Calculations on Ti4O5 in I4/m with HSE12s yield a density of states within about 0.4 eV of the Fermi level of 0.252 states/eV per atom. With DFT (PBEsol), we obtain for the Ta_Zr defect (site 3 of 3) in Hf1 P6 Zr5 in C2/m, no. 12 (substituted fraction x = 1/15) a density of states within about 0.4 eV of the Fermi level of 0.501 states/eV per atom. With r2SCAN+SOC, we obtain for a neutral Ar interstitial in YRhAu2 in P4/mmm (32-atom cell) a density of states within about 0.4 eV of the Fermi level of 0.361 states/eV per atom. With rev-vdW-DF2, we obtain for Mg substituting for Sr in BaSrRhGe in R3m (1 in 7) a density of states within about 0.4 eV of the Fermi level of 0.876 states/eV per atom. Calculations on the Co_Ni defect (site 1 of 2) in Ag1 Al4 Ni3 in P4/mmm, no. 123 (substituted fraction x = 1/12) with r2SCAN+rVV10 yield a density of states within about 0.4 eV of the Fermi level of 0.384 states/eV per atom. With r2SCAN meta-GGA, we obtain for C12 Hf3 Si6 W2 Zr1 in P31m, no. 157 a density of states within about 0.4 eV of the Fermi level of 0.231 states/eV per atom and an energy of mixing from HfZrSi2C4 and HfWSi2C4 in the P3m1 structure of -9.646 meV/atom. With HSE03, we obtain for Ca1 Ga4 Ti2 in I4/mmm, no. 139 a density of states within about 0.4 eV of the Fermi level of 0.606 states/eV per atom. Calculations on a neutral Al vacancy (site 1 of 3) in SrY2Al9 in R-3m (48-atom cell) with r2SCAN meta-GGA yield a density of states within about 0.4 eV of the Fermi level of 0.422 states/eV per atom. Calculations on a neutral Pt-on-Mg antisite in Mg2Pt3Si in R-3m (24-atom cell) with DFT (PBEsol) yield a density of states within about 0.4 eV of the Fermi level of 0.280 states/eV per atom. Calculations on the neutral Sr_Sb defect (3-fold site) in Pd4 Sb4 Sr3 in Pmmm, no. 47 (33-atom supercell) with HSE06 hybrid DFT yield a density of states within about 0.4 eV of the Fermi level of 0.215 states/eV per atom. With HISS, we obtain for the In_Zn defect in Ag9 Ga1 Zn2 in P4/mmm, no. 123 (substituted fraction x = 1/4) a density of states within about 0.4 eV of the Fermi level of 0.245 states/eV per atom. With vdW-DF-C09, we obtain for orthorhombic lanthanum titanium trioxide in Pnma, no. 62 (remark: doubtful: the cells may be in different spin or electronic states, so their differences needn't come from the stated change) a density of states within about 0.4 eV of the Fermi level of 0.474 states/eV per atom. Calculations on the B_C defect (next to 4 Si) in C5 Si2 Ta2 Ti1 in P3m1, no. 156 (substituted fraction x = 1/15) with TM yield a density of states within about 0.4 eV of the Fermi level of 0.282 states/eV per atom. Calculations on the Se_N defect (next to 2 Nb and 4 Zr) in N5 Nb2 Ti1 Zr2 in I4mm, no. 107 (substituted fraction x = 1/25) with DFT (PBEsol) yield a density of states within about 0.4 eV of the Fermi level of 0.423 states/eV per atom. Calculations on Zr3Ti3NiSb2 in P31m with DFT (PBEsol) yield a density of states within about 0.4 eV of the Fermi level of 0.996 states/eV per atom. With mBEEF, we obtain for La4Co2PdAuC2 in I4/mmm a density of states within about 0.4 eV of the Fermi level of 0.514 states/eV per atom. With HSE03, we obtain for a neutral Ni vacancy in NbIrNi4 in F-43m (24-atom cell) a density of states within about 0.4 eV of the Fermi level of 0.461 states/eV per atom, a spin polarisation near the Fermi level of -8.47 % and a largest spin moment on one atom of 1.002 μB. With r2SCAN meta-GGA, we obtain for antifluorite dipotassium hexabromoosmate a density of states within about 0.4 eV of the Fermi level of 0.400 states/eV per atom, a spin polarisation near the Fermi level of -99.37 % and a largest spin moment on one atom of 1.519 μB. With DFT (PBEsol), we obtain for Bi substituting for Pb in Pb2TiNbO6 in P4/mmm (1 in 8) a density of states within about 0.4 eV of the Fermi level of 0.324 states/eV per atom. Calculations on the neutral O_i defect in Ge1 P1 Ru2 Sr1 in I4mm, no. 107 (25-atom supercell) with optB88-vdW yield a density of states within about 0.4 eV of the Fermi level of 0.379 states/eV per atom. With r2SCAN+SOC, we obtain for the neutral V_C defect (next to 2 Si and 2 W) in C4 Si1 Ti2 W1 in Pm, no. 6 (32-atom supercell) a density of states within about 0.4 eV of the Fermi level of 0.348 states/eV per atom. Calculations on Ag1 Au6 In2 in P42/mnm, no. 136 with GAM yield a density of states within about 0.4 eV of the Fermi level of 0.255 states/eV per atom. With DFT-LDA, we obtain for the S_Te defect (6-fold site) in Sb8 Te3 in C2/m, no. 12 (substituted fraction x = 1/9) (remark: doubtful) a density of states within about 0.4 eV of the Fermi level of 0.186 states/eV per atom. Calculations on the P_As defect in As1 Cu2 O4 in I41/amd, no. 141 (substituted fraction x = 1/4) with DFT (PBEsol) yield a density of states within about 0.4 eV of the Fermi level of 0.336 states/eV per atom, a spin polarisation near the Fermi level of -67.58 %, a net spin moment of the cell of 3.984 μB and a largest spin moment on one atom of 0.363 μB. Calculations on the Ca_Y defect in La1 Mg4 Y1 in F-43m, no. 216 (substituted fraction x = 1/8) with rVV10 yield a density of states within about 0.4 eV of the Fermi level of 1.023 states/eV per atom. Calculations on C2 Nb1 Si1 in Pmn21, no. 31 with vdW-DF-C09 yield a density of states within about 0.4 eV of the Fermi level of 0.457 states/eV per atom. With r2SCAN+D3(BJ), we obtain for the Ag_Zn defect in Ca1 Rh1 Zn1 in C2/m, no. 12 (substituted fraction x = 1/12) a density of states within about 0.4 eV of the Fermi level of 0.529 states/eV per atom. With DFT (PBEsol), we obtain for the neutral V_Sc defect (14-fold site) in Au3 Ge1 Sc4 in R-3m, no. 166 (32-atom supercell) a density of states within about 0.4 eV of the Fermi level of 0.729 states/eV per atom. With r2SCAN meta-GGA, we obtain for Cu5 Ru1 in C2/m, no. 12 a density of states within about 0.4 eV of the Fermi level of 0.497 states/eV per atom. With r2SCAN meta-GGA, we obtain for the Pt_Co defect in Al3 Co1 Ti4 in Cm, no. 8 (substituted fraction x = 1/5) a density of states within about 0.4 eV of the Fermi level of 0.865 states/eV per atom. Calculations on the N_B defect in B1 Ca1 Pt3 in P-6m2, no. 187 (substituted fraction x = 1/6) with DFT (PBEsol) yield a density of states within about 0.4 eV of the Fermi level of 0.300 states/eV per atom. Calculations on Rh1 Sr1 Zn1 in Pnma, no. 62 with r2SCAN+D3(BJ)-ATM yield a density of states within about 0.4 eV of the Fermi level of 0.450 states/eV per atom.